DFT results

At the r2SCAN+rVV10 level, a substitutional Ni impurity at the Au site in hexagonal NbAu2 (P6/mmm) (1 of 18 replaced) shows a density of states within about 0.4 eV of the Fermi level of 0.319 states/eV per atom.

According to LAK, a monoclinic Pb4SnSe4Te(010) slab (Cm) (8.7 Å thick) (remark: doubtful: it includes the strain energy of another functional's geometry) has a surface energy of 0.19 J/m2.

According to vdW-DF, the neutral Co self-interstitial in monoclinic CoTeBr (C2/m) (relative to the pure elements, supercell of 36 atoms) (remark: doubtful: it includes the strain energy of another functional's geometry) has a formation energy of 1.63 eV.

At the r2SCAN level, monoclinic Pd2Co8Ni (C2/m) shows a formation energy of 0.02 eV/atom.